Computed values

Formula	Symmetry	Case	Method	Remark	Result
an O vacancy near the interface of amorphous La2O3 on amorphous SiO2	-	1.6 Å into the amorphous SiO2 from interface 1	HISS	one site in one model; the defect moves or rebonds away from this site; the same calculation in HSE06 missed its lab check	trap energy ET − EV for the +2/0 transition, with respect to the a-La2O3 valence band 3.03 eV
Zr(NEtMe)4 adsorbed on bare hexagonal La2O3(0001)	-	coverage 0.83 per nm², intact	rev-vdW-DF2//r2SCAN+rVV10	not checked against measurements	electronic adsorption energy ΔE_ads, exothermic negative -2.18 eV
m-ZrO2	-	point defect Ir_Zr, charge +3, spin 2, about C1 symmetry, nucleus: O with 1 Ir at 1.98 Å and 3 Zr at 2.21 to 2.46 Å, 1.98 Å from the atom with the most spin	r2SCAN on HSE06 geometries	-	¹⁷O nuclear quadrupole coupling e²Qq/h -4.51 MHz; N↑ − N↓ in the atom's Voronoi cell 0.151 electrons
CHNC(CH3)NCH adsorbed on Al/Ru-terminated RuAl(110)	-	-	RPBE//rev-vdW-DF2	the same calculation in rev-vdW-DF2 missed its lab check; some starts fell apart, so it may be short-lived	formation energy taking CH4(g), NH3(g) and H2(g) as reference states 6.25 eV
4H-SiC(0001), with one H on each top Si atom	-	etch step (*C)3Si• + Cl2(g) → (*C)3SiCl + Cl(g) (the dangling bond taking Cl from Cl2), 0.98 nm² cell	HSE06-D3(BJ)//r2SCAN+rVV10 with a CCSD(T) cluster correction	not checked against measurements; on the hexagonally stacked one of this polytype's two terraces; without the halogen atom's spin-orbit coupling	ΔE (separated reactants → separated products) -2.56 eV
diamond cubic Si	Fd-3m	Sn on Si's site next to Te on Si's site, charge +1, spin 1/2, about C3v symmetry, nucleus: Si with 4 Si at 2.35 to 2.36 Å, 5.74 Å from the atom with the most spin, mean of 3 alike	DD-PBE0 on HSE06 geometries	probably depends on the cell's size	N↑ − N↓ in the atom's Voronoi cell 0.004 electrons
pristine (111) facet of Ir	-	ordered monolayer of the carboxylic acid C12H24O2 (R-COOH → RCOO* + ½ H2, R = undecyl), 3.93 molecules per nm², 1 per cell	r2SCAN+rVV10 on rev-vdW-DF2 geometries	not checked against measurements; a thicker slab probably binds a little more strongly	energy of reaction per attached molecule starting from the unfunctionalised substrate and the gas (negative if downhill) -1.79 eV
baddeleyite-type HfO2	-	point defect P_Hf, charge -1, P relaxed off the site	PBEsol (partly with r2SCAN force constants) + T-matrix	not checked against measurements; the defect's scattering is probably a little low; a charged defect's resonance can depend on the cell's size; the host's anharmonic force constants fit less well than usual	frequency of the lowest phonon-scattering resonance, sharp or broad, determined from scattering phase shifts 4.4 THz
amorphous multicomponent oxide with In, Ga and Zn cations in a mole ratio of 1:1:2	-	Ga atom (bonded to 4 O; 3.59 Å from the defect) (the lower in coupling of 2 such) at an O vacancy holding two H (charge 0; as two H on metals; the missing O was bonded to 1 In, 1 Ga and 2 Zn; nearest metals In at 2.1 Å, Zn at 2.1 Å, Zn at 2.1 Å, Ga at 2.5 Å and Zn at 3.4 Å)	HSE06 on r2SCAN geometries	such values missed their lab check; a learned potential made the glass	C_Q(⁷¹Ga) -11.6 MHz
additional cobalt atom in the amorphous Y2O3 matrix	-	Fermi level at mid-gap	r2SCAN+rVV10 on r2SCAN geometries	not checked against measurements; a learned potential made the glass	most stable charge state 1 e
ordered Mg0.5Zn0.5Se	P-4m2, #115	point defect Pd_Mg, an ordered alloy, with the pure elements as reservoirs	HSE	a hybrid suits this metal reservoir poorly; not checked against measurements	defect formation energy with EF halfway between the VBM and CBM 3.35 eV; most stable charge state with the Fermi level at midgap 0.00 e; formation energy in the +1 charge state with the Fermi level at the valence band maximum 2.74 eV; formation energy in the 0 charge state with the Fermi level at the valence band maximum 3.35 eV; formation energy in the -1 charge state with the Fermi level at the valence band maximum 4.95 eV
ZnO	-	point defect Re_Zn, in its lowest form at each charge	HSE	not checked against measurements	hydrostatic strain-induced shift in formation energy for charge state q = +3 at ΔV/V = -1.5%, with EF at the valence band maximum 241 meV; hydrostatic strain-induced shift in formation energy for charge state q = +3 at ΔV/V = +1.5%, with EF at the valence band maximum -241 meV; E_form(ε_biax = -2%) − E_form(ε_biax = 0), (001) plane, q = +3, EF = EV 502 meV; E_form(ε_biax = +2%) − E_form(ε_biax = 0), (001) plane, q = +3, EF = EV -554 meV; strain-induced shift in formation energy for the lowest-energy defect orientation, uniaxial stress along [100], -1% strain, q = +3, EF = E_VBM 123 meV; strain-induced shift in formation energy for the lowest-energy defect orientation, uniaxial stress along [100], +1% strain, q = +3, EF = E_VBM -27 meV